Computed values

formula, case, functional, remark, (+2/0) CTL referenced to the VBM of β-Ga2O3 [eV]
V_O near the a-SiO2/β-Ga2O3(-201) interface, "3.7 Å into the β-Ga2O3 layer from interface 1, site with 3 gallium neighbours", DFT-r2SCAN, one site in one model; a nearby site is lower; a lower state of another sort isn't counted; not converged with the cell's size; the same calculation in HSE06 missed its lab check, 1.72